First-principles data

r2SCAN with HSE06 band edges predicts that In on C's site in 3C-SiC (F-43m) (remark: a charge may not be stable; this method missed its lab check) has a highest stable charge of 4 e and a lowest stable charge of -1 e. r2SCAN meta-GGA predicts that a Zn atom (bonded to 5 O; 3.81 Å from the defect) at an O vacancy holding one H (charge +1; as H on metal; the missing O was bonded to 2 Ga and 1 Zn; nearest metals Ga at 1.7 Å, Zn at 1.8 Å, Ga at 2.1 Å, Zn at 3.6 Å and In at 3.6 Å) in a-InGaZnO₄ (cooling rate 3 K/ps) (remark: such values missed their lab check; a learned potential made the glass; includes a lasting rearrangement of the glass) has a quadrupole coupling C_Q of ⁶⁷Zn of -23.8 MHz and a field-gradient asymmetry η of 0.27.